Simulation summary

amorphous form of AlF3, reaction AlBr3* → Al vacancy + AlBr3(g) at a top Al atom (originally bonded to 5 F), in-plane supercell area: 1.39 nm2 | RPBE//r²SCAN+rVV10 (remark: not checked against measurements; a state may be metastable; one site of one small amorphous model) | desorption energy of the volatile etch product: 0.84 eV
chlorinated (-111) facet of m-HfO2 carrying 9.2 Cl per square nanometre, reaction Hf(en)* + 4 Cl* → Hf vacancy + HfCl4(en)(g) (en = ethylenediamine) at a top Hf atom (originally bonded to 4 O and 3 Cl), in-plane supercell area: 1.31 nm2 | RPBE//r²SCAN+rVV10 (remark: not checked against measurements; includes the strain of a crowded layer; may include a rearrangement of the surface) | desorption energy of the volatile etch product: -0.59 eV